Computed values

Compound  System  Method  Remark  Molecular adsorption energy (negative if bound) [eV]
clean molybdenum (110) surface  MoO2Cl2 adsorbed on a full inhibitor layer of 1,3-dimethylimidazol-2-ylidene (bound by IMe → C5H7N2* + ½ H2; 2.6 per nm²), less one molecule per cell,, 1.54 nm² surface unit cell  optB88-vdW//r2SCAN+rVV10  not checked against measurements; its electronic state is in doubt  -4.77